* ordered AlP$_{0.5}$Sb$_{0.5}$ [P4/mmm], pressure: 3 GPa: PET-OMAD-S (machine-learned potential) volume 19 Å³ per atom
* ordered Cd$_{0.25}$Mg$_{0.75}$O [P3m1], +5.4% shear, axes [0001] and [11$\bar{2}$0]: DFT-PBE hole mass (harmonic mean over directions) 1.197 m_e, energy relative to the unstrained cell 4.200 meV/atom, shear stress 1.869 GPa
* ordered Ta$_{1.5}$Nb$_{0.5}$O$_5$ [Pm]: DFT-PBEsol calculated smallest direct gap 2.699 eV
* aluminum nitride: RPBE calculated band gap 4.0 eV; vs experiment: band gap = 6.23 eV (wurtzite)
* Au$_2$CoInSn$_2$ [Immm]: DFT-r2SCAN (remark: doubtful: it relaxed to a cell whose proportions differ from the given one's by over 8%) volume 20 Å³ per atom
* tungsten trisulfide [Pm$\bar{3}$m], (111) plane strained biaxially by -1.2%: rev-vdW-DF2 mean in-plane stress, positive in tension -1.415 GPa
* zinc oxide, -1.6% strain applied along the [1$\bar{1}$00] axis: Tersoff (force field) energy relative to the unstrained cell 1.051 meV/atom, uniaxial stress, positive in tension -0.930 GPa
* S$_4$Se$_4$Sn$_2$WZr [C2/m], (100) plane strained biaxially by +0.75%: MS2 (remark: doubtful: the average over energy may be far from the value at the Fermi level itself, and can even change the other way) density of states within about 0.4 eV of the Fermi level 0.423 states/eV per atom